Computed values

Q: What does DD-r2SCAN give for the (H_i + Sc_Al) complex in wurtzite AlN [P6_3mc, no. 186] (ground-state structure at each charge state q) (remark: not checked against measurements)?
A: The (+/-) CTL above the VBM is 3.69 eV, the rate of change with pressure of E_T − E_V for the (+1/-1) level is 6 meV/GPa and the linear pressure coefficient of E_CBM − ε(+1/-1) is 38 meV/GPa.

Task: estimate the HSE06 hybrid DFT result for a W_i center in monoclinic HfO2 (net spin moment: 1 μB for charge -3, 0 μB for charge -4) (remark: one charge is never the lowest (negative U)).
Answer: (3-/4-) CTL above the VBM 5.37 eV and (3-/4-) CTL below the CBM 0.35 eV

Q: What does DD-RSH-CAM give for vanadium (V, which isn't a vacancy) on Al's site in YAG (Y3Al5O12) [Ia-3d] (on the 16a site with 6 O neighbours at a mean 1.92 Å) (remark: less sure for a partly filled d or f shell; the host's gap may be too wide; this method missed its lab check)?
A: The (2+/+) CTL above the VBM is 1.56 eV, the (2+/+) CTL below the CBM is 6.52 eV, the (+/0) CTL above the VBM is 3.31 eV, the (+/0) CTL below the CBM is 4.77 eV, the (0/-) CTL above the VBM is 6.18 eV and the (0/-) CTL below the CBM is 1.90 eV.

Q: What does DD-r2SCAN give for a Mo_Ga center in monoclinic Ga2O3 (Ga sublattice position coordinated by 6 O atoms, mean separation 2.00 Å, total spin magnetization 0 μB (charge state +3), 1 μB (charge state +2), metastable state of the +3 defect)?
A: The (3+/2+) CTL above the VBM is 1.61 eV and the (3+/2+) CTL below the CBM is 3.93 eV.

Q: What does DD-r2SCAN give for the (S_C + N_C) complex in 4H-SiC (ground-state structure at each charge state q) (remark: the pair may not be bound; its two charges lie on unlike sites or axes; not checked against measurements)?
A: The (2+/+) CTL above the VBM is 2.21 eV, the rate of change with pressure of E_T − E_V for the (+2/+1) level is 8 meV/GPa and the linear pressure coefficient of E_CBM − ε(+2/+1) is -5 meV/GPa.

Task: estimate the r2SCAN meta-GGA result for a P_Ga center in zinc-blende GaP [F-43m, no. 216] (net spin moment: 0 μB for charge +2, 1 μB for charge +1) (remark: this method missed its lab check).
Answer: (2+/+) CTL above the VBM 0.76 eV and (2+/+) CTL below the CBM 1.09 eV

Q: What does DD-r2SCAN give for a vacancy of O next to interstitial H in α-quartz SiO2 [P3221] (net spin 0 μB at charge +3 and 1 μB at charge +2) (remark: one charge is never the lowest (negative U); the pair isn't bound at some charges; an unsure charge correction)?
A: The (3+/2+) CTL above the VBM is 4.84 eV and the (3+/2+) CTL below the CBM is 5.74 eV.

Task: estimate the r2SCAN meta-GGA result for Au on Hf's site in HfZrO4 [Pc] (net spin 1 μB at charge -4 and 0 μB at charge -5, in a metastable form at charge -4) (remark: one charge is never the lowest (negative U); it has rearranged away from the named sites; an unsure charge correction; this method missed its lab check).
Answer: (4-/5-) CTL above the VBM 2.80 eV and (4-/5-) CTL below the CBM 1.66 eV